Simulation summary

- gaseous SiH2(NH2)2, name: diaminosilane: CCSD(T)//ωB97X-D3(BJ) (remark: not checked against measurements) vertical ionisation energy (VIE) 9.81 eV, adiabatic IE 9.12 eV
- gaseous HfMe3, name: trimethylhafnium: B2GP-PLYP-D3(BJ)//ωB97X-D3(BJ) (remark: not checked against measurements) vertical ionisation energy (VIE) 6.54 eV, adiabatic IE 6.18 eV, E(neutral) − E(anion) with both at the neutral equilibrium geometry 0.41 eV, AEA 0.53 eV, E(neutral) − E(anion) at the anion's equilibrium geometry 0.54 eV